First-principles data

| Compound | Theory | Remark | Result |
|---|---|---|---|
| one molybdenum atom on free-standing monolayer 1H-WS₂ with a vacancy of one tungsten and all its six sulfur neighbours | rev-vdW-DF2 on r2SCAN+rVV10 geometries | not checked against measurements; the empty opening is metastable; assumes that the spin changes freely; leaving the opening costs more | energy barrier for passing through the monolayer from its lowest-energy site 0.32 eV |
| single Hf atom on Se-deficient freestanding monolayer GaSe, one Se atom removed from the top surface | r2SCAN+rVV10 | not checked against measurements; the highest hop lies on one face, not in the crossing; assumes that the spin changes freely; leaving the opening costs more; a lower state that displaces an atom of the sheet isn't counted | energy barrier for passing through the monolayer from its lowest-energy site 2.40 eV |
| one titanium atom on free-standing monolayer 1H-MoSe₂ with a vacancy of one molybdenum and all its six selenium neighbours | HSE06+rVV10 on r2SCAN+rVV10 geometries | not checked against measurements; may not be converged; the empty opening is metastable; leaving the opening costs more | energy barrier for passing through the monolayer from its lowest-energy site 1.17 eV |
| single Nb atom on Se-deficient freestanding monolayer GaSe, one Se atom removed from the top surface | rev-vdW-DF2 on r2SCAN+rVV10 geometries | not checked against measurements; assumes that the spin changes freely; leaving the opening costs more | energy barrier for passing through the monolayer from its lowest-energy site 3.70 eV |
| one N atom on free-standing monolayer h-BN with a six-atom hole (one ring) whose 6 rim atoms each carry one H | HSE06-D3(BJ) on r2SCAN+rVV10 geometries | r2SCAN+rVV10 missed the one such barrier measured; the atom probably desorbs more easily than it passes; assumes that the spin changes freely; changing places with one of the sheet's atoms may be far easier; a lower state that displaces an atom of the sheet isn't counted; partly strain, at r2SCAN+rVV10's lattice constant | permeation barrier from the most stable adsorption site 1.46 eV |
| single Nb atom on Se-deficient freestanding monolayer InSe, one Se atom removed from the top surface | HSE06+rVV10 on r2SCAN+rVV10 geometries | not checked against measurements; the highest hop lies on one face, not in the crossing; assumes that the spin changes freely | energy barrier for passing through the monolayer from its lowest-energy site 2.08 eV |
| one hafnium atom on free-standing monolayer 1H-MoSe₂ with a vacancy of one molybdenum and all its six selenium neighbours | r2SCAN+rVV10 | not checked against measurements; the empty opening is metastable; leaving the opening costs more | energy barrier for passing through the monolayer from its lowest-energy site 0.40 eV |
| individual Zr atom on a free-standing 1H-MoSe₂ membrane with a single-atom Mo vacancy | RPBE on r2SCAN+rVV10 geometries | not checked against measurements; leaving the opening costs more | energy barrier for passing through the monolayer from its lowest-energy site 6.10 eV |
| one Re atom on a free-standing 1H-WS₂ monolayer with an S tetravacancy, two adjacent sites vacant in both the top and bottom faces | rev-vdW-DF2 on r2SCAN+rVV10 geometries | not checked against measurements; leaving the opening costs more; at its deepest site the atom has taken the place of one W, which it pushed off | energy barrier for passing through the monolayer from its lowest-energy site 1.89 eV |